{"compound": "Nb6VPd", "space_group": "I4/mmm", "method": "HSE06", "density of states within about 0.4 eV of the Fermi energy [states/eV per atom]": 0.767}